At the Meep, on r2SCAN with the gap of HSE06 level, Pb3CrO6 (P-1, No. 2) shows an extinction ratio of the wire-grid polarizer at 193 nm of 40.6 dB and a TM transmittance of the wire grid at 193 nm of 26 %.
At the Meep, on r2SCAN level, CaHf3C2N2 (R-3m, No. 166) shows an extinction ratio of the wire-grid polarizer at 193 nm of 36.0 dB and a TM transmittance of the wire grid at 193 nm of 25 %.
According to Meep, on r2SCAN, Pd5Ga2O8 (C2/m, No. 12) has an extinction ratio of the wire-grid polarizer at 193 nm of 31.4 dB and a TM transmittance of the wire grid at 193 nm of 28 %.
At the Meep, on r2SCAN with the gap of HSE06 level, Li2YScSe2S2 (R-3m, No. 166) shows an extinction ratio of the wire-grid polarizer at 193 nm of 43.9 dB and a TM transmittance of the wire grid at 193 nm of 27 %.
At the Meep, on r2SCAN with the gap of G₀W₀@r2SCAN level, NaLiYScSeS3 (R3m, No. 160) (gap: G0W0, wavelength: 193, period: 100, width: 30, height: 150) shows an extinction ratio of the wire-grid polarizer at 193 nm of 38.8 dB and a TM transmittance of the wire grid at 193 nm of 26 %.
According to Meep, on r2SCAN with the gap of VASP's r2SCAN, Pd6Ga2S9 (F222, No. 22) (gap: own, wavelength: 193, period: 100, width: 30, height: 150) has an extinction ratio of the wire-grid polarizer at 193 nm of 25.4 dB and a TM transmittance of the wire grid at 193 nm of 28 %.
According to Meep, on r2SCAN with the gap of HSE06, BaMg(TeO3)2 (Pa-3, No. 205) has an extinction ratio of the wire-grid polarizer at 193 nm of 16.8 dB and a TM transmittance of the wire grid at 193 nm of 32 %.